Calculated properties

Calculations on a CuPt-ordered InAs₀.₅Sb₀.₅(112̄0) slab (film 6.7 angstroms in thickness) with DFT (PBE) yield an electron affinity of 4.2 eV. Calculations on a Pt₂GeCO₂(010) slab [Pc] (film 10.8 angstroms in thickness) with HSE06@PBE yield an electron affinity of 5.6 eV. With DFT (PBE), we obtain for the (100) surface of In4AlSb5 [Imm2] (9.1 Å film) an electron affinity of 3.7 eV. Calculations on a (10-10) film of InAs (about 8 Å thick, with Sb for the outermost As) with PW91 yield an electron affinity of 4.0 eV. Calculations on the (100) surface of In3N2As [Imm2] (5.6 Å film) with DFT-LDA yield an electron affinity of 4.5 eV. Calculations on a two-dimensional structure of r-boron nitride (2L) with rev-vdW-DF2 (remark: doubtful) yield an electron affinity of 1.5 eV. Measurements on BN (cubic, F-43m) find an electron affinity of -0.3 eV. Calculations on a two-dimensional structure of WSTe [R3m] (2L) with SCAN (remark: doubtful) yield an electron affinity of 3.1 eV. Calculations on a NaCdSb(010) slab [Pnma] (film 7.1 angstroms in thickness) with r2SCAN meta-GGA yield an electron affinity of 3.5 eV.